With r2SCAN+rVV10 with HSE06 band edges, we obtain for the NiSi(001) (Pnma)/TiO2(100) (P4_2/mnm) contact (remark: this method failed a lab check: a barrier's change between two metals on one substrate) a barrier height ΦBn of 0.479 eV and a barrier height ΦBp of 2.90 eV.
Calculations on Fm-3m Ac(100) on Pnnm RuP2(101) with r2SCAN+rVV10 with HSE06 band edges (remark: this method failed a lab check: a barrier's change between two metals on one substrate) yield a barrier height ΦBn of 0.423 eV and a barrier height ΦBp of 0.623 eV.
Calculations on monolayer SnO on TaSe2 with r2SCAN+rVV10 with HSE06 band edges (remark: this method failed a lab check: a barrier's change between two contacts, against spectra) yield a barrier height ΦBn of 3.03 eV and a barrier height ΦBp of 0.960 eV.
With r2SCAN+rVV10 with HSE06 band edges, we obtain for the TiN(100) (Fm-3m)/KNbO3(010) (Amm2) contact (remark: this method failed a lab check: a barrier's change between two metals on one substrate) a barrier height ΦBn of -0.231 eV and a barrier height ΦBp of 3.52 eV.
Calculations on the Nb3Te(100) (Pm-3n)/AgAlS2(101) (I-42d) contact with r2SCAN+rVV10 with HSE06 band edges (remark: this method failed a lab check: a barrier's change between two metals on one substrate) yield a barrier height ΦBn of 1.39 eV and a barrier height ΦBp of 1.80 eV.
Calculations on the Y2BiO2(101) (I4/mmm)/Tm2O2S(01-11) (P-3m1) contact with r2SCAN+rVV10 with HSE06 band edges (remark: this method failed a lab check: a barrier's change between two metals on one substrate; 4f levels left out) yield a barrier height ΦBn of 0.685 eV and a barrier height ΦBp of 3.45 eV.
With r2SCAN with HSE06 band edges, we obtain for PtSi on Ge(110) a barrier height ΦBn of 0.617 eV and a barrier height ΦBp of 0.0356 eV.
With r2SCAN+rVV10 with HSE06 band edges, we obtain for Pm-3m CoGa(110) on P-3m1 La2O3(01-11) (remark: this method failed a lab check: a barrier's change between two metals on one substrate) a barrier height ΦBn of 2.67 eV and a barrier height ΦBp of 2.60 eV.
Calculations on P6422 TaSi2(0001) on P63mc CdSe(10-10) with r2SCAN+rVV10 with HSE06 band edges (remark: this method failed a lab check: a barrier's change between two metals on one substrate) yield a barrier height ΦBn of 0.116 eV and a barrier height ΦBp of 1.34 eV.
Calculations on YGe on top of Ge(111) with r2SCAN with HSE06 band edges yield a barrier height ΦBn of 0.470 eV and a barrier height ΦBp of 0.182 eV.
Calculations on Yb3Si5 on top of CdSe(10-10) with r2SCAN with HSE06 band edges (remark: this method failed a lab check: a barrier's change between two contacts on one III–V crystal; this method failed a lab check: a barrier's change between two nitrides or other such compounds on Si or Ge) yield a barrier height ΦBn of -0.672 eV and a barrier height ΦBp of 2.09 eV.
Calculations on Pt on top of GaAs(110) with r2SCAN with HSE06 band edges (remark: this method failed a lab check: a barrier's change between two contacts on one III–V crystal; this method failed a lab check: a barrier's change between two nitrides or other such compounds on Si or Ge) yield a barrier height ΦBn of 0.695 eV and a barrier height ΦBp of 0.530 eV. In the lab, Pt on GaAs shows a Schottky barrier for electrons of 0.86 eV (300 K) and a Schottky barrier for holes of 0.48 eV (300 K, p-type).
With r2SCAN+rVV10 with HSE06 band edges, we obtain for the Ir3Si(001) (I4/mcm)/La2O3(01-11) (P-3m1) contact (remark: this method failed a lab check: a barrier's change between two metals on one substrate) a barrier height ΦBn of 2.91 eV and a barrier height ΦBp of 2.36 eV.
Calculations on the PdCu3(100) (Pm-3m)/BaSnO3(100) (Pm-3m) contact with r2SCAN+rVV10 with HSE06 band edges (remark: this method failed a lab check: a barrier's change between two metals on one substrate) yield a barrier height ΦBn of -0.286 eV and a barrier height ΦBp of 2.87 eV.
Calculations on Cu(111)/LaAlO3(11−20) with r2SCAN+rVV10 with HSE06 band edges yield a barrier height ΦBn of 1.71 eV.
With r2SCAN+rVV10 with HSE06 band edges, we obtain for the LuMg(110) (Pm-3m)/RuSi(110) (P2_13) contact (remark: this method failed a lab check: a barrier's change between two metals on one substrate) a barrier height ΦBn of 0.452 eV and a barrier height ΦBp of 0.244 eV.
Calculations on the Zr(10-11) (P6_3/mmc)/SnF3(100) (Fm-3m) contact with r2SCAN+rVV10 with HSE06 band edges (remark: this method failed a lab check: a barrier's change between two metals on one substrate) yield a barrier height ΦBn of 1.07 eV and a barrier height ΦBp of 2.91 eV.
With r2SCAN+rVV10 with HSE06 band edges, we obtain for the YSi2(10-11) (P6/mmm)/Cu2ZnGeS4(001) (I-42m) contact (remark: this method failed a lab check: a barrier's change between two metals on one substrate) a barrier height ΦBn of 0.624 eV and a barrier height ΦBp of 1.04 eV.
Calculations on C2/c Pd5B2(100) on F-43m SiC(110) with r2SCAN+rVV10 with HSE06 band edges (remark: this method failed a lab check: a barrier's change between two metals on one substrate) yield a barrier height ΦBn of 0.553 eV and a barrier height ΦBp of 1.67 eV.
Calculations on the FeNi3(100) (Pm-3m)/MgSc2S4(100) (Fd-3m) contact with r2SCAN+rVV10 with HSE06 band edges (remark: this method failed a lab check: a barrier's change between two metals on one substrate) yield a barrier height ΦBn of 0.261 eV and a barrier height ΦBp of 2.35 eV.
Calculations on the Pt(100) (Fm-3m)/In2O3(100) (Ia-3) contact with r2SCAN+rVV10 with HSE06 band edges (remark: this method failed a lab check: a barrier's change between two metals on one substrate) yield a barrier height ΦBn of 0.103 eV and a barrier height ΦBp of 2.50 eV.
Calculations on ML ZrS3/In(101) with r2SCAN+rVV10 with HSE06 band edges (remark: this method failed a lab check: a barrier's change between two contacts, against spectra) yield a barrier height ΦBn of 0.0492 eV and a barrier height ΦBp of 1.97 eV.
Calculations on the LaZn(110) (Pm-3m)/HoAuSn(110) (F-43m) contact with r2SCAN+rVV10 with HSE06 band edges (remark: this method failed a lab check: a barrier's change between two metals on one substrate; 4f levels left out) yield a barrier height ΦBn of 0.142 eV and a barrier height ΦBp of -0.102 eV.
Calculations on the TiSb2(101) (I4/mcm)/AgInO2(01-12) (R-3m) contact with r2SCAN+rVV10 with HSE06 band edges (remark: this method failed a lab check: a barrier's change between two metals on one substrate) yield a barrier height ΦBn of -0.203 eV and a barrier height ΦBp of 1.82 eV.